Simulation summary

[DFT-r2SCAN] Rh5Si3 (Pbam): calculated band gap = 0.00 eV
[DFT-r2SCAN] NbW4Mo2 (Fmm2): calculated band gap = 0.00 eV
[DFT-PBEsol] GaAlS2Se (Cm), (010) surface, 5.6 Å thick film (remark: doubtful: the cells may differ in a second way, such as a distortion that only some of them made, so their differences needn't come from the stated change): calculated band gap = 2.06 eV
[SG4] YPS (P4/nmm): calculated band gap = 0.00 eV
[PBEsol+DMFT] FePt3 (I4/mmm), (100) surface, 5.8 Å thick film: calculated band gap = 0.00 eV
[LAK] SnSi2Ge3 (C2/m): calculated band gap = 0.45 eV
[DFT (LDA)] chromium disulfide (CrS2) (R3m), nanosheet, 1L: calculated band gap = 1.07 eV
[DFT-PBEsol] IrPt, thin (001)-oriented layer, ca. 8 Å thick, outermost iridium exchanged for cobalt: calculated band gap = 0.00 eV